## SnSi5(100) slab (I-4m2, tetragonal), H-capped slab of thickness 5.9 Å
HSE06@PBE results
calculated band gap: 1.73 eV

## niobium(IV) sulfide (P4_2/mnm, tetragonal)
vdW-DF-C09 results
calculated band gap: 0.00 eV
experiment: NbS2 (2H, P63/mmc): band gap 0 eV (a metal, no gap)

## ordered Hg0.5Cd0.5Se, (11-20) slab, approximately 9 Å thick, with Te on the outermost Se sites
HSE03 results
calculated band gap: 1.72 eV

## B4 magnesium selenide(10-10) slab, 11.0 Å thick film
PBE+D3(BJ) results
calculated band gap: 2.68 eV
experiment: bulk MgSe (zinc blende, F-43m): band gap 4.05 eV (300 K)

## In3Se2S (Cm)
PBE0@PBE results
calculated band gap: 1.83 eV

## ordered Sn0.75Si0.25C (P-43m, cubic)
GGA-PBEsol results
calculated band gap: 1.62 eV

## trigonal tellurium(0001) slab, 6.0 Å thick film
HSEsol results
calculated band gap: 0.73 eV
experiment: bulk Te (hexagonal, P3121): band gap 0.33 eV

## Y2Si3N4O3 (P-421m)
PBE0@PBE results
calculated band gap: 4.92 eV